Computed values

Formula; Case; Theory; Remark; Largest harmonic vibrational wave number ν̃ [cm^-1]
[Ti(H3SiO4)(OH)5]2− in water; "octahedral, singlet, ligand bound by 1 O, protonated at O ×3; ligand, in any protonation state: silicate"; B3LYP-D4/C-PCM with no outer waters; -; 3823
[Ge(C4H3O6)(OH)3]2− in water; "trigonal bipyramidal, singlet, ligand bound by 1 alcohol O and 1 carboxyl O, protonated at alcohol O; ligand, in any protonation state: L-tartrate"; B3LYP-D4/C-PCM with no outer waters; -; 3806
[WOF2(OH)(H2O)2] species in an aqueous medium; spin-1/2, in a distorted octahedral environment; B3LYP-D4/C-PCM with no outer waters; -; 3826
[Co(H3SiO4)(OH)(H2O)4] species in an aqueous medium; "octahedral, quartet, ligand bound by 1 O, protonated at O ×3; ligand, in any protonation state: silicate"; B3LYP-D4/C-PCM with no outer waters; -; 3834
aqueous [Mg(NH3)(OH)(H2O)4]⁺; octahedral, singlet; B3LYP-D4/C-PCM with no outer waters; -; 3843
[In(C7H5O3)(OH)(H2O)4]⁺ in aqueous solution; "octahedral, singlet, ligand bound by 1 carboxyl O, protonated at phenolic O; ligand, in any protonation state: salicylate"; B3LYP-D4/C-PCM with no outer waters; -; 3810
aqueous [Co(C4H4O5)(H2O)3]; "octahedral, quartet, ligand bound by 1 alcohol OH and 2 carboxyl O, protonated at coordinated alcohol O; ligand, in any protonation state: L-malate"; B3LYP-D4/C-PCM with no outer waters; -; 3830
aqueous species Pd(C2H8N2)(H2O)2²⁺; "square planar, singlet, ligand bound by 2 amine N; ligand, in any protonation state: ethylenediamine"; B3LYP-D4/C-PCM with no outer waters; -; 3788
aqueous species Hf(C6H5O2)(OH)(H2O)5²⁺; "dodecahedral, singlet, ligand bound by 1 phenolic O and 1 phenolic OH, protonated at coordinated phenolic O; ligand, in any protonation state: catecholate"; B3LYP-D4/C-PCM with no outer waters; -; 3825
[NiCl3(H2O)3] species in an aqueous medium; spin-1/2 octahedral complex; B3LYP-D4/C-PCM with no outer waters; spin-contaminated; 3811
aqueous species FeI(H2O)5²⁺; sextet state, octahedral geometry; B3LYP-D4/C-PCM with no outer waters; -; 3810
[VOF5]3- (solvent: water); spin-1/2 octahedral complex; B3LYP-D4/C-PCM with no outer waters; -; 896
[Ru(C6H5O7)(H2O)3] species in an aqueous medium; "octahedral, doublet, ligand bound by 1 alcohol O and 2 carboxyl O, protonated at carboxyl O; ligand, in any protonation state: citrate"; B3LYP-D4/C-PCM with no outer waters; -; 3810
aqueous C4H4O5²⁻; "singlet, protonated at alcohol O; ligand, in any protonation state: L-malate"; B3LYP-D4/C-PCM with no outer waters; -; 3572
[IrCl3(H2O)3] species in an aqueous medium; octahedral, spin multiplicity 1; B3LYP-D4/C-PCM with no outer waters; -; 3767
aqueous [AgCl(OH)]⁻; linear, singlet; B3LYP-D4/C-PCM with no outer waters; -; 3797
[MoO(O2)2(OH)]- in aqueous media; "roughly pentagonal pyramidal, singlet, ligand bound by 4 O; ligand, in any protonation state: peroxide"; B3LYP-D4/C-PCM with no outer waters; -; 3770
[Cu(C2O4)(OH)]2− in water; "linear, singlet, ligand bound by 1 carboxyl O; ligand, in any protonation state: oxalate"; B3LYP-D4/C-PCM with no outer waters; -; 3796
aqueous [CrO2F2]; tetrahedral, singlet; B3LYP-D4/C-PCM with no outer waters; -; 1101
[WO2(C2H4NO2)(OH)(H2O)] species in an aqueous medium; "distorted octahedral, singlet, ligand bound by 1 amine N and 1 carboxyl O; ligand, in any protonation state: glycinate"; B3LYP-D4/C-PCM with no outer waters; -; 3823
[In(OH)2(H2O)4]⁺ in aqueous solution; octahedral, spin multiplicity 1; B3LYP-D4/C-PCM with no outer waters; -; 3817
aqueous species Ta(OH)3(H2O)3²⁺; six-coordinate, distorted octahedral, singlet spin state; B3LYP-D4/C-PCM with no outer waters; -; 3826
aqueous [WO(C4H4O6)(OH)2(H2O)]; "distorted octahedral, singlet, ligand bound by 1 alcohol O and 1 carboxyl O, protonated at alcohol O and carboxyl O; ligand, in any protonation state: L-tartrate"; B3LYP-D4/C-PCM with no outer waters; -; 3804
aqueous species Fe(C2H7NO)(H2O)4²⁺; "octahedral, quintet, ligand bound by 1 alcohol OH and 1 amine N, protonated at coordinated alcohol O; ligand, in any protonation state: ethanolamine"; B3LYP-D4/C-PCM with no outer waters; -; 3833
aqueous [WO(C6H4O2)(OH)2(H2O)]; "distorted octahedral, singlet, ligand bound by 2 phenolic O; ligand, in any protonation state: catecholate"; B3LYP-D4/C-PCM with no outer waters; -; 3818
[Ru(SO4)(OH)(H2O)4] species in an aqueous medium; "octahedral, doublet, ligand bound by 1 sulfuryl O; ligand, in any protonation state: sulfate"; B3LYP-D4/C-PCM with no outer waters; -; 3790
[Fe(CH4N2S)(H2O)5]3+ cation in aqueous media; "octahedral, sextet, ligand bound by 1 S; ligand, in any protonation state: thiourea"; B3LYP-D4/C-PCM with no outer waters; -; 3805
aqueous species Hg(C2H7NO)(H2O)3²⁺; "roughly trigonal bipyramidal, singlet, ligand bound by 1 alcohol OH and 1 amine N, protonated at coordinated alcohol O; ligand, in any protonation state: ethanolamine"; B3LYP-D4/C-PCM with no outer waters; -; 3814
aqueous C4H4NO2⁻; "singlet; ligand, in any protonation state: succinimidate"; B3LYP-D4/C-PCM with no outer waters; -; 3117
aqueous [Y(OH)2(H2O)5]⁺; capped octahedral, singlet; B3LYP-D4/C-PCM with no outer waters; -; 3839
C6H8N3O2 monoanion in an aqueous medium; "singlet, protonated at ring N; ligand, in any protonation state: L-histidinate"; B3LYP-D4/C-PCM with no outer waters; -; 3564
HCO3 monoanion in an aqueous medium; "singlet, protonated at O; ligand, in any protonation state: carbonate"; B3LYP-D4/C-PCM with no outer waters; -; 3760